DFT results

ωB97M-V//ωB97X-D3(BJ) run on gaseous Mn(CF3)(CO)3, name: tricarbonyl(trifluoromethyl)manganese (remark: not checked against measurements; a ground state's spin is unsure) finished: adiabatic ionization energy (the cation is rearranged) = 7.03 eV
ωB97M-V//ωB97X-D3(BJ) run on gaseous Ti(OMe)3(NHMe2), name: (dimethylamine)trimethoxotitanium (remark: not checked against measurements) finished: adiabatic ionization energy = 4.95 eV